Simulation summary

Crystal & Space group & System & Method & Remark & Isotropic ¹³C hyperfine coupling a [MHz] & Axial ¹³C hyperfine coupling b (A∥ = a + 2b) [MHz] \\
\hline
4H-silicon carbide & P6$_{3}$mc & chlorine–hydrogen complex (Cl$_{C}$–H$_{i}$), 4H polytype, charge +1, spin 1/2, on the quasi-cubic site of C, about C1 symmetry, nucleus: C with 4 Si at 1.83 to 1.90 Å, 1.83 Å from the atom with the most spin & r²SCAN on HSE06 geometries & in a test radical the isotropic part was over 25% off the all-electron value & 36.0 & 1.83 \\